{"formula": "gas-phase EI fragmentation pathway SiH₂(C₂H₄) + e⁻ → SiH(C₂H₄) + H⁺ + 2e⁻", "xc": "CCSD(T)//ωB97X-D3(BJ)", "remark": "not checked against measurements", "thermochemical onset at 0 K [eV]": 17.50}
{"formula": "gas-phase electron–ZnHF collision process yielding the ZnF⁺ fragment ion, a neutral H atom and 2 free electrons", "xc": "CCSD(T)//ωB97X-D3(BJ)", "remark": "not checked against measurements", "thermochemical onset at 0 K [eV]": 12.82}
{"formula": "amorphous Si3N4 with 4.3 F and 4.3 NH per nm²", "case": "RuO4 adsorbed, 1.16 nm² cell", "xc": "transition-state theory on r²SCAN+rVV10", "remark": "not checked against measurements; one patch of a glass that a learned potential made; the slab has a lower form", "Ea(molecular desorption, 250 °C) in the Arrhenius rate law [eV]": 0.47, "lg(A/s⁻¹) for desorption of the undissociated molecule, T = 250 °C": 15.2, "log10 of the first-order rate constant for molecular desorption in s⁻¹ at 150 °C": 9.6, "log10 of the first-order rate constant for molecular desorption in s⁻¹ at 250 °C": 10.7, "log10 of the first-order rate constant for molecular desorption in s⁻¹ at 350 °C": 11.4, "log10 of the first-order rate constant for molecular desorption in s⁻¹ at 450 °C": 11.9}
{"formula": "InGaZnO₄ glass", "case": "reaction In-O + H2O → In-OH + H-O of one molecule with one In-O bond, one typical reaction site, bond length 2.19 Å, first shell of the attacked In: 6 O, of the leaving O: 4 In at 108°, 112° and 139° to the bond", "xc": "r²SCAN+rVV10", "remark": "this method missed its lab check on reaction energies; a learned potential made the glass; other bonds change too; the search is unsure in glasses with a metal; the attacked bond doesn't fully break", "energy change on reaction, starting from the free gas and the gas-free glass (negative when favoured) [eV]": 0.52}
{"formula": "non-crystalline In–Ga–Zn oxide with [In]:[Ga]:[Zn] = 3:1:1", "case": "O atom (bonded to 2 In and 2 Zn; 3.38 Å from the defect) at an O vacancy holding one H (charge -1; as H on metal; the missing O was bonded to 2 In and 1 Zn; nearest metals Ga at 1.1 Å, Zn at 1.8 Å, Zn at 2.0 Å, In at 3.3 Å and Zn at 3.4 Å)", "xc": "r²SCAN", "remark": "such values missed their lab check; a learned potential made the glass; it may ionize in a larger cell; metals trap two of the electrons, and in HSE06 such forms are almost never as stable as charge +1", "oxygen-17 quadrupolar coupling C_Q [MHz]": 2.58, "asymmetry ηQ of the quadrupole coupling tensor": 0.60}
{"formula": "the asymmetric 55.9° tilt grain boundary about [110], (-1 1 11)/(-7 7 5) in bcc Mo", "xc": "LAK + Landauer transport", "remark": "the same calculation in r2SCAN missed its lab check", "ASR (area-specific resistance) [fΩ m²]": 1.06, "mean probability of electron backscattering into the (1̄ 1 11) grain for incidence from that grain [%]": 56.2, "mean probability of electron backscattering into the (7̄ 7 5) grain for incidence from that grain [%]": 54.6, "Landauer–Büttiker conductance per unit area [×10¹⁵ S/m²]": 0.5251}
{"formula": "conversion of adsorbed IrF₆ and adsorbed AlH₃ into adsorbed IrF₅ and adsorbed AlH₃F on Al/Ir-terminated IrAl(110)", "xc": "RPBE//rev-vdW-DF2", "remark": "this method puts whole depositions too far uphill; the surface itself rearranges; a bond is so stretched that an adsorbate may be little more than its pieces", "reaction energy for separately adsorbed reactants and products [eV]": -3.39}
{"formula": "O3 adsorbed on bare θ-TaN(0001), ending in Ta", "case": "coverage 1.12 per nm², reacted: split into 3 × O (on Ta), 2 O-O bonds opened", "xc": "vdW-DF2", "remark": "the surface is metastable, as it has a lower form", "shortest bond from adsorbate O to surface Ta [Å]": 2.04}
{"formula": "amorphous oxide of In and Zn in the atomic ratio 1:5", "case": "O atom (bonded to 4 Zn at 1.98 to 2.06 Å), pristine structure from quench run 1", "xc": "LAK on r²SCAN geometries", "remark": "such values missed their lab check; a learned potential made the glass", "oxygen-17 quadrupolar coupling C_Q [MHz]": -2.17}
{"formula": "Ge vacancy near the interface of pseudomorphic Si₀.₇₅Ge₀.₂₅ on Si(001)", "case": "2.1 Å inside the Si₀.₇₅Ge₀.₂₅ layer from interface no. 1, 4-fold Si coordination", "xc": "HSE", "remark": "one site in one model; a nearby site is lower; a lower state of another sort isn't counted; this method missed its lab check", "(-1/-2) charge transition level above the Si VBM [eV]": 0.78, "E_CBM(Si) − ε(-1/-2) [eV]": 0.35}
{"formula": "OH/4H-SiC(0001) (one adsorbate on each top Si) after OH → Cl substitution at 1.0 nm⁻²", "case": "simulation cell with a 0.98 nm² cross-section parallel to the surface", "xc": "r²SCAN+rVV10", "remark": "from a provisional projection; on the hexagonally stacked one of this polytype's two terraces; the starting surface has a lower form", "mean ICOHP of the intact Si–C back bonds before modification, for surface Si bonded to 1 Cl of the added atoms [eV]": -7.24, "mean ICOHP per intact Si–C back bond in the modified surface, surface Si carrying 1 added Cl [eV]": -7.24}
{"formula": "single Ni atom on freestanding 1H-TaS₂ monolayer with an S divacancy formed by removing the top and bottom S atoms of one column", "xc": "RPBE on rev-vdW-DF2 geometries", "remark": "the same calculation in r2SCAN+rVV10 missed its lab check", "Eb at the lowest-energy site, relative to the free atom (positive = bound) [eV]": 4.19, "ΔETS for atom permeation, referenced to the gas-phase atom [eV]": -3.13, "energy change from an adatom on the pristine sheet to the most stable site [eV]": -0.73, "relative energy of the pass-through transition state (zero: adatom on pristine sheet) [eV]": 0.32}
{"formula": "tin-oxo resist model compound Sn(CH₃)(OH)₂-OSn(OH)₂CH₃ undergoing Sn–O cleavage by HF in aqueous medium", "case": "3 additional explicit water molecules, 1 M etchant, pathway in which the metal first binds the incoming group", "xc": "ωB97M-V/SMD//B3LYP-D4", "remark": "this method missed its lab check; the metal has fewer neighbors than in many solids, so may react far more easily than its film; the metal may hold too few waters; ωB97M-V's barriers on metals are below measured ones; forms with a further bridge, which can be much lower, were left out", "activation free energy at 25 °C (largest rise from the reactants or any earlier minimum) [kJ mol⁻¹]": 46.9, "common logarithm of the transition-state theory (TST) rate per bond per second in 1 molar etchant at 25 °C": 4.6}
{"formula": "Li", "sg": "Im-3m", "case": "r2SCAN structure", "xc": "HSE06 + Boltzmann transport with a constant relaxation time", "remark": "the same calculation in r2SCAN missed its lab check on Hall coefficients for a constant mean free path", "weak-field ordinary Hall coefficient at 295 K [×10⁻¹⁰ m³/C]": -1.27}
{"formula": "SiCl₃F on Si-terminated h-MoSi₂(101̄1)", "xc": "rev-vdW-DF2", "ΔZPE_ads [eV]": 0.02, "q_Bader(ads) [e]": -0.04, "change in work function due to adsorption of one adsorbate per 1.07 nm² [eV]": 0.06, "maximum harmonic vibrational wavenumber of the adsorbate [1/cm]": 900}
{"formula": "Hf₂Si₂O₅N₂ glass", "case": "reaction Hf-N + NH3 → Hf-NH2 + H-N of one molecule with one Hf-N bond, one bond chosen as representative, 2.33 Å long, coordination 6 O + 1 N at the attacked Hf and 1 Si + 3 Hf at the leaving N, angles to the bond at that N 90°, 101°, 114°", "xc": "PBE0-D3(BJ) on r²SCAN+rVV10 geometries", "remark": "barely checked against measurements; a learned potential made the glass; other bonds change too; probably about 0.2 eV too low, to judge by coupled cluster on molecules; the search is unsure in glasses with a metal; includes a lasting rearrangement of the glass", "E(TS) − E(free molecule) − E(empty glass) [eV]": 1.76}